Sc4NS2 (space group Cmmm)
functional: r2SCAN meta-GGA
mean Bader basin volume (Sc): 14.0 Å³
mean Bader basin volume (N): 16.3 Å³
mean Bader basin volume (S): 26.1 Å³

Hf2MoAl (space group P4/mmm)
functional: r2SCAN meta-GGA
mean Bader basin volume (Hf): 16.0 Å³
mean Bader basin volume (Mo): 22.1 Å³
mean Bader basin volume (Al): 20.3 Å³

La3Si2O (space group C2/c)
functional: r2SCAN meta-GGA
mean Bader basin volume (La): 24.4 Å³
mean Bader basin volume (Si): 31.7 Å³
mean Bader basin volume (O): 15.3 Å³

CsKPH (space group P3m1)
functional: r2SCAN+rVV10
mean Bader basin volume (Cs): 40.9 Å³
mean Bader basin volume (K): 24.3 Å³
mean Bader basin volume (P): 42.2 Å³
mean Bader basin volume (H): 11.3 Å³

NiRhPd (space group Cm)
functional: r2SCAN meta-GGA
mean Bader basin volume (Ni): 10.7 Å³
mean Bader basin volume (Rh): 14.4 Å³
mean Bader basin volume (Pd): 14.7 Å³

scheelite-type SrZnF4
functional: r2SCAN meta-GGA
mean Bader basin volume (Sr): 15.9 Å³
mean Bader basin volume (Zn): 10.2 Å³
mean Bader basin volume (F): 15.0 Å³

Ti3RuO8 (space group Immm)
functional: r2SCAN meta-GGA
mean Bader basin volume (Ti): 6.8 Å³
mean Bader basin volume (Ru): 10.7 Å³
mean Bader basin volume (O): 11.8 Å³

Sr2Zn4In3Al (space group P-4m2)
functional: r2SCAN meta-GGA
mean Bader basin volume (Sr): 20.2 Å³
mean Bader basin volume (Zn): 21.7 Å³
mean Bader basin volume (In): 27.6 Å³
mean Bader basin volume (Al): 20.1 Å³

BaAg2ZnF8 (space group P-1)
functional: r2SCAN meta-GGA
mean Bader basin volume (Ag): 16.9 Å³
mean Bader basin volume (Ba): 24.5 Å³
mean Bader basin volume (Zn): 8.8 Å³
mean Bader basin volume (F): 14.3 Å³

Sr5Ir (space group Pmma)
functional: r2SCAN meta-GGA
mean Bader basin volume (Sr): 40.6 Å³
mean Bader basin volume (Ir): 55.6 Å³

Ca3IrN3 (space group P63/m)
functional: r2SCAN meta-GGA
mean Bader basin volume (Ca): 13.2 Å³
mean Bader basin volume (Ir): 22.0 Å³
mean Bader basin volume (N): 17.5 Å³

Ru2Zn2P (space group P4/mbm)
functional: r2SCAN meta-GGA
mean Bader basin volume (Ru): 16.2 Å³
mean Bader basin volume (Zn): 12.4 Å³
mean Bader basin volume (P): 14.8 Å³